First-principles data

r2SCAN+U run on GaCoTlO4 in Imma, #74 finished: field gradient Vzz (Ga) = 1.59 ×10²¹ V/m², field gradient's asymmetry (Ga) = 0.70, quadrupole coupling size (Ga) = 6.57 MHz, highest NQR line (Ga) = 3.54 MHz